We ran PBEsol ΔSCF on r2SCAN geometries on an Al atom (bonded to 1 O at 1.87 Å and 7 Ti at 2.74 to 3.10 Å; 3.2 Å from the defect's centre; in the electrode's outer plane) at La on Ti's site (0.5 Å outside the electrode's outer plane) in a stack of monoclinic-phase HfO2(001) capacitor with Ti3AlC(001) electrodes (remark: atoms' shifts narrowly missed their lab check; one small model of the interface; atoms move off their sites; the stack's own moments are left out) and found that its core-level Al 2p binding energy (from the Fermi level, calibrated to one measured line) is 72.72 eV. We ran HSE06 ΔSCF on an O atom (bonded to 2 Si at 1.60 to 1.62 Å with an angle of 125°; 4.2 Å from the defect's centre; 2.8 Å into the amorphous SiO2 from the interface) at an O vacancy (charge 0; 2.9 Å into the amorphous SiO2 from the interface) in a stack of Al2O3 on SiO2 (both amorphous) (remark: atoms' shifts narrowly missed their lab check; one small model of the interface; includes this model's interface dipole) and found that its core-level O 1s binding-energy shift (relative to the mean line inside the amorphous Al2O3 without the defect) is 0.59 eV. When an O atom (of a hydroxyl; neighbours Zn at 2.11 Å (which has 4 O), In at 2.17 Å (5 O), In at 2.34 Å (6 O); H at 0.980 Å; 0.98 Å from the defect) at interstitial H (charge +1; as a hydroxyl; nearest metals Zn at 2.4 Å, In at 2.5 Å, Zn at 2.7 Å, In at 2.8 Å and Ga at 2.8 Å) in amorphous InGaZnO_x (In/Ga/Zn molar ratio 3/1/2) is calculated with LAK on r2SCAN geometries (remark: such values missed their lab check; a learned potential made the glass), the quadrupole coupling C_Q of ¹⁷O is -5.91 MHz and the field-gradient asymmetry η is 0.60. We ran ωB97X-D3(BJ) on the first-order saddle point on the gas-phase ligand-exchange pathway from Nb(CH3)3F2 + Al(CH3)3 to Nb(CH3)4F + Al(CH3)2F (reaction step 2 of 2 on the singlet potential energy surface) and found that its Nb-F distance (bond that the reaction breaks) is 3.88 Å, its Nb-F Mayer bond order (bond that the reaction breaks) is 0.00, its Al-C distance (bond that the reaction breaks) is 2.72 Å, its Al-C Mayer bond order (bond that the reaction breaks) is 0.18, its Nb-C distance (bond that the reaction forms) is 2.20 Å and its Nb-C Mayer bond order (bond that the reaction forms) is 0.96. We ran r2SCAN+rVV10 on rev-vdW-DF2 geometries on an ordered monolayer of the amine C18H39N (R-NH2 → RNH2*, R = octadecyl) on bare Rh(111) (4.02 molecules per nm², 1 per cell) (remark: this kind of calculation missed its lab check; such changes were mostly too negative) and found that its change in work function on coating is -2.90 eV. We ran ωB97M-V/C-PCM//B3LYP-D4 on Ge–O bond cleavage in Ge(OH)3-OSiH3, a cluster model of oxidized SiGe, via acidic hydrolysis with H3O⁺ in aqueous solution (cluster-continuum, 1 added explicit waters, etchant at 1 M, addition–elimination via an adduct) (remark: this method missed its lab check; with so few waters the barrier may be far off) and found that its Gibbs energy barrier at 25 °C (largest rise from the reactants or any minimum reached first) is 54.4 kJ/mol and its log10 of the Eyring rate per bond in s⁻¹ (25 °C, 1 mol/L of etchant) is 3.3. We ran r2SCAN ΔSCF on r2SCAN+rVV10 geometries on a C atom (bonded to 3 H and Al; one of 2 alike) of intact adsorbed AlMe2(OiPr) on amorphous SiO2 surface at a coverage of 4.1 OH per nm² (coverage = 0.69/nm2) (remark: not checked against measurements; one small patch, and a learned potential made the glass; the surface is metastable, as it has a lower form; at best metastable, as a reacted form is lower) and found that its initial-state part of the C 1s shift (relative to C bonded to 3 H and Al in gaseous AlMe2(OiPr)) is 0.09 eV. When SiBr2I2* → SiBrI2* + Br* on the Mo/Si-terminated (110) surface of tetragonal MoSi2 is calculated with RPBE//rev-vdW-DF2 (remark: the barrier may be too low, as DFT didn't follow the whole path), the activation barrier from the adsorbed reactant is 0.23 eV and the energy of the transition state relative to the gas-phase reactant is -1.09 eV. We ran r2SCAN ΔSCF on r2SCAN+rVV10 geometries on a C atom (in C2H5; bonded to 3 H and C) of the adsorbed product of the step GaEt3 → GaEt2* + Et* on bare (100) face of TiN (coverage = 0.86/nm2) (remark: its lab check passed, but had no case like this; the product may have lower forms) and found that its core-level C 1s binding energy (from the Fermi level, calibrated to one measured line) is 285.15 eV. We ran HSE06 on Mg on the Si site adjacent to B on the C site in 4H-SiC (4H polytype, charge -2, spin 1/2, on the quasi-cubic site of C and the quasi-cubic site of Si, about C3v symmetry, nucleus: Si with 4 C at 1.82 to 1.91 Å, 4.95 Å from the atom with the most spin, mean of 3 alike) (remark: the isotropic part lacks core polarization) and found that its principal ²⁹Si hyperfine value (smallest in size) is -1.97 MHz, its principal ²⁹Si hyperfine value (middle in size) is -2.08 MHz and its principal ²⁹Si hyperfine value (largest in size) is -4.22 MHz. When the transition state of the gas-phase reaction Mo(MeCp)(CO)2(NO) + Si(NH2)4 → Mo(NHSi(NH2)3)(CO)2(NO) + MeCpH (singlet path; second reactant: a molecular model of an amino group; surface modeled: silicon nitride; MeCpH: 1-methylcyclopentadiene) is calculated with ωB97X-V (remark: another of the model's groups binds in the highest saddle, which may lie too low), the H-C distance (forming bond) is 1.36 Å and the H-C Mayer bond order (forming bond) is 0.55. We ran r²SCAN on an In atom (bonded to 5 O; 3.82 Å from the defect) at an O vacancy (charge 0; the missing O was bonded to 2 In, 1 Ga and 1 Zn; nearest metals Ga at 1.4 Å, In at 2.0 Å, In at 2.2 Å, Zn at 2.6 Å and Ga at 3.2 Å) in amorphous InGaZnO_x (In/Ga/Zn molar ratio 3/1/1) (remark: such values missed their lab check, which had only other elements; a learned potential made the glass; it may ionize in a larger cell; the sign means little, as η is near 1) and found that its quadrupole coupling C_Q of ¹¹⁵In is 296 MHz and its field-gradient asymmetry η is 0.92. When a B monovacancy adjacent to Si on the B site in zinc-blende BN (charge 0, spin 1, about Cs symmetry, nucleus: N with 3 B at 1.52 to 1.53 Å, with the most spin) is calculated with r2SCAN on HSE06 geometries, the quadrupole coupling eQVzz/h of ¹⁴N is 2.49 MHz and the net spin on the atom (in its Voronoi cell) is 0.662 electrons. When the reaction Cl* + H* → HCl(g) (recombinative desorption) at two bonded surface atoms (Al-Cl and Sb-H) on otherwise clean AlSb(110) (1.61 nm² cell) is calculated with transition-state theory on ωB97M-V//r2SCAN+rVV10 (remark: r2SCAN+rVV10 missed its lab check on barriers), the log10 of the rate constant of crossing the barrier in s⁻¹ (400 °C) is 0.6, the log10 of the rate constant of crossing the barrier in s⁻¹ (550 °C) is 2.9 and the log10 of the rate constant of crossing the barrier in s⁻¹ (700 °C) is 4.5. We ran rev-vdW-DF2 on H abstraction from adsorbed Cu(acac)2, giving Cu(CH3C(O)CHC(CH2)O)(acac)* and H*, on θ-CuAl2(001) (Al termination) bearing a C2H5 precoverage of 2.7 nm⁻² (1.83 nm² cell, acac: acetylacetonate) (remark: this method missed its lab check on clean surfaces' barriers; the surface itself rearranges; it may split as it lands) and found that its activation barrier from the adsorbed reactant is 1.05 eV. We ran r²SCAN on an O atom (bonded to 3 Ga; 1.63 Å from the defect) at interstitial H (charge -1; as a hydroxyl; nearest metals Ga at 2.4 Å, Ga at 2.6 Å, Ga at 2.6 Å, Ga at 2.7 Å and Ga at 2.8 Å) in non-crystalline Ga2O3 (remark: not checked against measurements; a learned potential made the glass; metals trap two of the electrons; includes a lasting rearrangement of the glass; without the cell's charged background, about 0.2 eV higher per unit of positive charge; with the core hole its sign may differ) and found that its initial-state O 1s binding-energy shift (relative to its element's mean in the defect-free film) is 0.10 eV and its initial-state O 1s binding-energy shift (relative to the same atom without the defect) is 0.22 eV. We ran ωB97M-V/C-PCM//B3LYP-D4 on the aqueous cleavage of the Si-O bond of Si(OH)F2-OSiH3 (a cluster model of SiO2) by HF (no further explicit waters, etchant at 1 mol/L, associative path) (remark: this method missed its lab check) and found that its Gibbs energy of the reactant complex relative to the separated reactants (25 °C) is 9.9 kJ/mol, its Gibbs energy of the first transition state relative to the separated reactants (Si-F forms and H transfer, 25 °C) is 101.0 kJ/mol, its Gibbs energy of the first intermediate relative to the separated reactants (adduct, 25 °C) is 6.8 kJ/mol, its Gibbs energy of the second transition state relative to the separated reactants (H transfer, 25 °C) is 96.1 kJ/mol, its Gibbs energy of the second intermediate relative to the separated reactants (adduct, 25 °C) is 21.0 kJ/mol and its Gibbs energy of the product complex relative to the separated reactants (25 °C) is 3.8 kJ/mol. When the ligand transfer F* + SiCl4 → Cl* + SiFCl3, which hands Cl to a top Ga atom (originally bonded to 5 F; already with 2 Cl in place of as many F) on GaF3(01-12) at its fivefold site (2.01 nm² cell) is calculated with RPBE//r2SCAN+rVV10 (remark: not checked against measurements; other bonds change too), the reaction energy (from the separated reactants to the adsorbed products, before desorption) is 0.21 eV. When Fe on the La site in hexagonal La2O3 (μ_tot(q = 0) = 5 μB, μ_tot(q = -1) = 4 μB) is calculated with r2SCAN + one-dimensional multiphonon theory with HSE06 coupling (remark: the carrier changes its orbital on the way; one vibration describes it poorly; the host also self-traps holes; other routes probably dominate; such values missed their lab check badly, and real capture can be far faster), the direct multiphonon capture cross-section at 300 K (hole capture at charge -1) is 5.5e-20 cm². We ran LDA on the perovskite compound BaSnO3 (epitaxial (111) film, +2% in-plane biaxial strain, R-3c symmetry, axes apc ≤ bpc ≤ cpc) (remark: the same calculation in r2SCAN+rVV10 missed its lab check; functionals give different space groups; r2SCAN+rVV10 missed a lab check of how strain shifts anatase's soft mode) and found that its soft-mode share of the ionic permittivity along a is 0.26 and its soft-mode share of the ionic permittivity along b is 0.26. When one impact of a neutral 25 eV F atom on free sheet of graphene (incident along the normal, on a line that passes 1.10 Å from C at the top and 1.11 Å from C at the top, slab at 0 K) is calculated with r2SCAN molecular dynamics (remark: one trajectory, not a mean), the closest approach of the projectile to any C atom is 1.30 Å and the greatest recoil energy of any of the slab's C atoms is 3.50 eV. When non-crystalline Ti45N30O25 (simulated melt quench, clamped nuclei) is calculated with r2SCAN + Kubo-Greenwood on PBEsol geometries (remark: this method missed its lab check on glasses; the true value may be far higher, owing to localization; a learned potential made the glass), the residual resistivity is 349 μΩ cm. We ran r2SCAN-D4/SMD//B3LYP-D4 on wet-etch cleavage of the Si-O bond of Si(CF3)(OH)2-OSiH3 by OH⁻ in water (cluster stand-in for a low-k film or silane monolayer) (3 extra explicit H2O, [etchant] = 1 M, associative pathway) (remark: this method missed its lab check) and found that its Gibbs energy of the reactant complex relative to the separated reactants (25 °C) is -40.1 kJ/mol, its Gibbs energy of the first transition state relative to the separated reactants (Si-O forms and 2 H transfers, 25 °C) is 7.7 kJ/mol, its Gibbs energy of the intermediate relative to the separated reactants (adduct, 25 °C) is -46.5 kJ/mol, its Gibbs energy of the second transition state relative to the separated reactants (Si-O breaks, 25 °C) is -5.7 kJ/mol and its Gibbs energy of the product complex relative to the separated reactants (25 °C) is -34.8 kJ/mol. When the gas-phase abstraction IrF6 + GeH3 → IrF5 + GeH3F is calculated with PBE0-D3(BJ)//ωB97X-D3(BJ) (remark: the same calculation in ωB97M-V missed its lab check on transition metals' reaction enthalpies; a ground state's spin is unsure; strong spin-orbit coupling is left out), the reaction enthalpy at 298 K is -186.8 kJ/mol.